Simulation summary

Crystal  Case  Method  Remark  Result
O_i near the a-Al<sub>2</sub>O<sub>3</sub>/a-InGaZn<sub>4</sub>O<sub>7</sub> interface  2.3 Å from interface 2 in a-Al<sub>2</sub>O<sub>3</sub>, bonded to 3 Al for q = 0 and to 3 Al for q = -2  HISS  one site in one model; a metastable level in HSE06; the defect moves or rebonds away from this site; not converged with the cell's size; the same calculation in HSE06 missed its lab check  thermodynamic charge-state transition energy (0/-1) measured from the valence band top of amorphous InGaZn<sub>4</sub>O<sub>7</sub> 2.51 eV; thermodynamic charge-state transition energy (-1/-2) measured from the valence band top of amorphous InGaZn<sub>4</sub>O<sub>7</sub> 1.92 eV
O vacancy near the amorphous HfO<sub>2</sub>/amorphous InGaZn<sub>4</sub>O<sub>7</sub> interface  depth in a-HfO<sub>2</sub> = 5.4 Å, relative to interface 1  HISS  one site in one model; one charge is only metastable; the glass itself may hold the carrier; the same calculation in HSE06 missed its lab check  thermodynamic charge-state transition energy (+1/0) measured from the valence band top of amorphous InGaZn<sub>4</sub>O<sub>7</sub> 4.08 eV